Calculated properties

formula  space group  system  functional  remark  surface formation energy [J/m^2]
Os₈Al₄Ge₃Si₆  #9  (010) slab  r2SCAN  -  2.28
Al₆TeO₁₂  #12  (100) slab  r2SCAN  may be polar  1.52
Y₅In₂O₂  #74  (121) slab  r2SCAN  -  0.99
TaW₂B  #63  (113) slab  r2SCAN  -  3.65
CsBaBi  #129  (001) slab  r2SCAN  -  0.16
V2Mo3H  I-4m2  (105) surface  PBEsol  -  2.81
CsI₂Cl₅  #2  (100) slab  r²SCAN+rVV10  perhaps lowered by a distortion  0.18
Heusler Co₂MnSi  -  (331) slab  r2SCAN  -  2.65
Sm₂RhAg  #225  (110) slab  r2SCAN  -  0.96
LuBi₃O₆  #148  (112̄0) slab  r2SCAN  -  0.25
Sc₃TcC₄  #71  (101) slab  r2SCAN  -  2.22
Mo3Tc4RuAl2  P4/mmm  (110) surface  PBEsol  -  2.78
Ni3Ga3Si4  Im-3m  (111) surface, no spin  r2SCAN  -  1.00
Zn₃FeSe₄  #25  (100) slab  r2SCAN  -  0.42
SiB₄CP₄  #160  (011̄5) slab  r2SCAN  may be polar  2.55
BaSbTe₃  #19  (001) slab  r2SCAN  -  0.32